{"formula": "PdNiGe", "sg": "P4/nmm, #129", "case": "Bi_Ni center, 1 out of 8", "xc": "r2SCAN", "unit-cell parameter a [Å]": 3.731, "unit cell dimension c [Å]": 6.262, "avg. dopant–NN distance (8 neighbors) [Å]": 2.763, "change in cell volume per atom [%]": 7.663}